Computed values

| Compound | Space group | System | Functional | Index of refraction at λ = 546 nm (if hν is below the direct bandgap) | Birefringence Δn at 546 nm for a photon energy below the direct gap |
|---|---|---|---|---|---|
| LiTiOF3 | Pc | gap: HSE06, wavelength: 546, thickness: 500 | r2SCAN with independent particles and HSE06's gap, at 546 nm | 1.81 | 0.246 |